Formula; Symmetry; System; Functional; Surface energy [J/m2]
orthorhombic AgCrHfS4(1 0 1) surface; Imma, No. 74; -; DFT (r2SCAN); 0.68
orthorhombic LaGe(2 1 0) surface; Pnma, No. 62; -; r2SCAN+rVV10; 0.98
orthorhombic BiCuTe2(0 1 3) surface; Pnma, No. 62; -; r2SCAN+rVV10; 0.40
monoclinic Co2Ir(2 0 1) surface; Cm, No. 8; -; DFT (r2SCAN); 2.45
monoclinic Zr2CuGa3(3 1 -2) surface; Cm, No. 8; -; DFT (r2SCAN); 1.67
triclinic TiNbSbO6(0 0 1) surface; P-1, No. 2; -; DFT (r2SCAN); 0.47
orthorhombic ThTaN3(0 0 1) surface; Pnma, No. 62; -; DFT (r2SCAN); 1.52
Ba5SrO6; C2/m; (10-1) surface; DFT (r2SCAN); 0.41
Zr2Al; I4/mcm; (111) surface; DFT (r2SCAN); 1.86
triclinic Ca3Al3N5(1 0 -1) surface; P-1, No. 2; -; DFT (r2SCAN); 1.23
monoclinic BiScS2(3 0 -1) surface; C2/c, No. 15; -; r2SCAN+rVV10; 0.57
hexagonal ordered Hf0.75Zr0.125Ti0.125(20-21) surface; P-6m2, No. 187; -; DFT (r2SCAN); 1.93
tetragonal GaTiTaO6(1 0 0) surface; P4_2nm, No. 102; -; DFT (r2SCAN); 1.12
orthorhombic CaTi2N3(0 0 1) surface; Immm, No. 71; -; DFT (r2SCAN); 1.50
Ti2PbC MAX phase(0001) surface; -; -; DFT (r2SCAN); 1.36
triclinic Co2Ni13(1 1 2) surface; P-1, No. 2; -; DFT (r2SCAN); 2.18